DFT results

Ti₄TaAl₅ (space group P4/mmm, #123), (001) plane strained biaxially by +0.8% by r2SCAN -> density of states within about 0.2 eV of the Fermi level 0.725 states/eV per atom, energy relative to the unstrained cell 1.204 meV/atom, mean in-plane stress, positive in tension 1.776 GPa
Ba₂Zr₂S₅ (space group P4/mmm, #123) by SevenNet-0 (machine-learned potential) -> lowest optical phonon at the zone centre (negative if imaginary) 38.40 cm⁻¹
Hf₂Te (space group C2/m, #12) by PET-OMat-S (machine-learned potential) -> volume 24 Å³/atom
AlInSi2Te6 (space group P312) by HSE06+D3 -> elastic constant C33 18.63 GPa, elastic constant C44 5.13 GPa, Poisson's ratio (Hill average) 0.241
CoCrRhSe₄ (space group Cm, #8), uud state by HSE06 -> largest spin moment on one atom 3.031 μB
Sn₅S₂SeTe₂ (space group I4mm, #107) by LAK -> formation energy -0.3 eV/atom
Ir₂AgZn₅ (space group I4/mmm, #139), in the unit cell of Ir₂CuZn₅ by r2SCAN -> computed band gap 0.0 eV
CoGaGe (space group P4/nmm, #129) by MACE-MPA-0 (machine-learned potential) -> volume 14 Å³/atom
In₂Ga₂P₃Sb (space group Cm, #8), (010) plane strained biaxially by +1.5% by PBEsol -> volume 25 Å³/atom
VPdGa (space group P6₃/mmc, #194) by LDA (remark: not the ground state; doubtful) -> volume 14 Å³/atom
CaYAu₂Sn₂ (space group P-3m1, #164) by PET-MAD-S 1.6 (machine-learned potential) -> volume 24 Å³/atom
ScNb2O6 (space group P21/c) by MACE-MPA-0 (machine-learned potential) -> formation energy -3.0 eV/atom